First-principles data

ordered BaTe0.5S0.5 (R-3m), (10-14) slab
functional: band alignment in G0W0 (on r2SCAN's bands)
IP (G0W0): 5.38 eV
electron affinity χ of the lowest-energy surface from G_0W_0: 2.30 eV

SnTeO4F2 (P-421m), (001) surface
functional: band alignment in G0W0 (on r2SCAN's bands)
IP (G0W0): 10.99 eV
electron affinity χ of the lowest-energy surface from G_0W_0: 6.73 eV

KLaTe2 (R-3m), (10-14) slab
functional: band alignment in G0W0 (on r2SCAN's bands)
remark: about 0.5 eV less on a face of like energy
IP (G0W0): 5.67 eV
electron affinity χ of the lowest-energy surface from G_0W_0: 2.99 eV

LaTh2ON3 (R-3m), (0001) slab
functional: band alignment in G0W0 (on r2SCAN's bands)
IP (G0W0): 4.21 eV
electron affinity χ of the lowest-energy surface from G_0W_0: 1.63 eV